Simulation summary

With N12, we obtain for SrIr2GaSn (Cmme) a density of states within about 0.4 eV of the Fermi level of 0.444 states/eV per atom.